Computed values

| crystal | symmetry | system | measured | theory | result |
|---|---|---|---|---|---|
| Na3Gd3Hg2O8 | C2/m | - | - | r²SCAN | density 7.29 g cm⁻³; energy relative to competing phases 18 meV atom⁻¹; E_coh 4.76 eV/atom |
| trigonal W3VS6Cl2 | #156 | - | - | r²SCAN+rVV10 | density 6.46 g cm⁻³; energy relative to competing phases 37 meV atom⁻¹; E_coh 5.36 eV/atom |
| tetragonal HgTlLiSe2 | #119 | - | - | r²SCAN | density 7.39 g cm⁻³; energy relative to competing phases 32 meV atom⁻¹; E_coh 2.49 eV/atom |
| orthorhombic ScH6B | #50 | - | - | r²SCAN+rVV10 | density 1.80 g cm⁻³; energy relative to competing phases 32 meV atom⁻¹; E_coh 3.42 eV/atom; density of states at the Fermi energy 0.03 per eV per atom |
| vacancy-ordered double perovskite ZrCs2I6 | - | - | - | r²SCAN+rVV10 | density 4.76 g cm⁻³; E_coh 3.28 eV/atom |
| AgCoO2 | P63/mmc | - | - | r²SCAN+U | density 7.57 g cm⁻³; energy relative to competing phases -85 meV atom⁻¹ |
| CsNbBr3 | P63/mmc | - | - | r²SCAN+rVV10 | density 4.95 g cm⁻³; energy relative to competing phases 58 meV atom⁻¹; E_coh 3.80 eV/atom |
| cubic SnRh3B | #221 | - | - | GGA-PBE | density 10.24 g cm⁻³; E_coh 5.70 eV/atom; density of states at the Fermi energy 0.32 per eV per atom |
| LaCoRuSi2 | I-4m2 | - | - | r²SCAN | density 6.94 g cm⁻³; energy relative to competing phases 13 meV atom⁻¹; E_coh 5.64 eV/atom; density of states at the Fermi energy 0.56 per eV per atom |
| ThTi2N4 | Pbcm | - | - | r²SCAN | density 7.64 g cm⁻³; energy relative to competing phases 62 meV atom⁻¹; E_coh 6.62 eV/atom |
| monoclinic VCrCs2Cl6 | #12 | - | - | r²SCAN+U | density 3.40 g cm⁻³; energy relative to competing phases 3 meV atom⁻¹ |
| orthorhombic Al4MnTh2 | #63 | - | - | r²SCAN | density 6.66 g cm⁻³; energy relative to competing phases 28 meV atom⁻¹; E_coh 4.63 eV/atom; density of states at the Fermi energy 0.20 per eV per atom |
| tetragonal FeLiP | #129 | - | - | r²SCAN | density 3.70 g cm⁻³; energy relative to competing phases -35 meV atom⁻¹; E_coh 3.81 eV/atom; density of states at the Fermi energy 0.11 per eV per atom |
| Ca2Os2O7 | Fd-3m | - | - | HSE | density 7.10 g cm⁻³ |
| trigonal AlNi2KO6 | #162 | - | - | r²SCAN+rVV10 | density 3.63 g cm⁻³; energy relative to competing phases -11 meV atom⁻¹; E_coh 4.93 eV/atom |
| orthorhombic NOCl | #62 | - | - | r²SCAN+D4 | density 1.89 g cm⁻³; energy relative to competing phases 116 meV atom⁻¹ |
| rhombohedral SnTi2B | #166 | - | - | r²SCAN | density 6.17 g cm⁻³; energy relative to competing phases 121 meV atom⁻¹; E_coh 5.27 eV/atom; density of states at the Fermi energy 0.46 per eV per atom |
| orthorhombic InAuK2 | #63 | - | - | r²SCAN | density 4.41 g cm⁻³; energy relative to competing phases 71 meV atom⁻¹; E_coh 2.10 eV/atom; density of states at the Fermi energy 0.57 per eV per atom |
| tetragonal CsIF | #139 | - | - | r²SCAN | density 4.48 g cm⁻³; energy relative to competing phases 1 meV atom⁻¹; E_coh 2.87 eV/atom |
| half-Heusler NiYAs | - | - | - | r²SCAN | density 6.63 g cm⁻³; energy relative to competing phases 180 meV atom⁻¹; E_coh 4.91 eV/atom |
| tetragonal Ce3La4O10Te2 | #139 | - | - | GGA-PBE | density 6.71 g cm⁻³; energy relative to competing phases 28 meV atom⁻¹; E_coh 6.66 eV/atom |
| orthorhombic CoBaOS | #63 | - | - | r²SCAN | density 5.29 g cm⁻³; energy relative to competing phases 15 meV atom⁻¹; E_coh 4.95 eV/atom |
| orthorhombic PtTi | #63 | - | - | GGA-PBE | density 12.54 g cm⁻³; energy relative to competing phases 22 meV atom⁻¹; E_coh 6.32 eV/atom; density of states at the Fermi energy 0.86 per eV per atom |
| monoclinic LiB2F7 | #4 | - | - | GGA-PBE | density 2.25 g cm⁻³; energy relative to competing phases 22 meV atom⁻¹; E_coh 5.11 eV/atom |
| MnCrGeO6 | C2/m | - | - | r²SCAN+U | density 5.43 g cm⁻³ |
| rhombohedral ordered K0.5Na0.5Cl | #166 | - | K0.5Na0.5Cl (alloy, Fm-3m): density 2.0368 g/cm³ (directly measured bulk density, includes Schottky defects) | r²SCAN+rVV10 | density 2.15 g cm⁻³; energy relative to competing phases 18 meV atom⁻¹; E_coh 3.37 eV/atom |
| orthorhombic NiMo2B2 | - | - | density 8.836 g/cm³ | GGA-PBE | density 8.72 g cm⁻³; energy relative to competing phases -21 meV atom⁻¹; E_coh 6.47 eV/atom; density of states at the Fermi energy 0.39 per eV per atom |
| triclinic NH3S2O6 | #1 | spin-unpolarized | - | r²SCAN+D4 | density 2.20 g cm⁻³ |
| orthorhombic LuOI | #62 | - | - | r²SCAN+rVV10 | density 7.83 g cm⁻³; energy relative to competing phases 257 meV atom⁻¹; E_coh 5.66 eV/atom |
| rhombohedral CoAlB2O6 | #148 | - | - | GGA-PBE | density 4.16 g cm⁻³; energy relative to competing phases 77 meV atom⁻¹; E_coh 6.10 eV/atom |
| ScCuIn | P-62m | - | - | r²SCAN | density 6.70 g cm⁻³; energy relative to competing phases -5 meV atom⁻¹; E_coh 3.87 eV/atom; density of states at the Fermi energy 0.33 per eV per atom |
| Bi3O3(OH)Cl2 | P1 | - | - | r²SCAN | density 6.55 g cm⁻³; energy relative to competing phases 64 meV atom⁻¹; E_coh 3.59 eV/atom |